Computed values

Calculations on PdNi2Ge4 (R-3m) with HSE06 yield a N(E) within ~0.4 eV of E$_F$ of 0.269 states/eV per atom.
With PBEsol, we obtain for SrCa2Au (P4/mmm) a N(E) within ~0.4 eV of E$_F$ of 0.880 states/eV per atom.
Calculations on As$_\text{Ge}$ in BaGePd$_3$ (Imma) (1/6 substitution) with TM yield a N(E) within ~0.4 eV of E$_F$ of 0.420 states/eV per atom.
Calculations on Cd$_\text{Ag}$ in AgCa$_4$Mg (P4/mmm) (1/4 substitution) with r2SCAN+rVV10 yield a N(E) within ~0.4 eV of E$_F$ of 0.851 states/eV per atom.
With r2SCAN+rVV10, we obtain for a neutral Pd vacancy in CoPd2Ni9 (P4/mmm) (48-atom cell) a N(E) within ~0.4 eV of E$_F$ of 1.072 states/eV per atom, an electron spin polarization in an energy window around E$_F$ of -73.15 %, a total spin moment per cell of 38.53 μ_B and a largest local magnetic moment (spin contribution) of 2.130 μ_B.
With HSE03, we obtain for Vac$_\text{Se}$[0] in ScSe$_2$Y (P-3m1) (36-site supercell) a N(E) within ~0.4 eV of E$_F$ of 0.539 states/eV per atom.
Calculations on In substituting for Al in Pd2CuAl4 (P4/mmm) (1 in 16) with vdW-DF-C09 yield a N(E) within ~0.4 eV of E$_F$ of 0.299 states/eV per atom.
With rev-vdW-DF2, we obtain for Vac$_\text{Pd}$[0] in BCaNi$_3$Pd (P6/mmm) (36-site supercell) a N(E) within ~0.4 eV of E$_F$ of 0.558 states/eV per atom.
With r2SCAN-L, we obtain for Y$_\text{Sc}$ in AuSc (Pm-3m) (1/16 substitution) a N(E) within ~0.4 eV of E$_F$ of 0.809 states/eV per atom.
Calculations on AuPt$_5$ (P4/mmm) with r2SCAN+SOC yield a N(E) within ~0.4 eV of E$_F$ of 1.167 states/eV per atom.
Calculations on Zr$_\text{Sc}$ in PtRh$_2$Sc (P4/mmm) (1/8 substitution) with r2SCAN+SOC yield a N(E) within ~0.4 eV of E$_F$ of 0.805 states/eV per atom.
With r2SCAN+rVV10, we obtain for O$_\text{i}$[0] in C$_6$Ta$_3$WZr$_2$ (P-3m1) (36-site supercell) a N(E) within ~0.4 eV of E$_F$ of 0.293 states/eV per atom.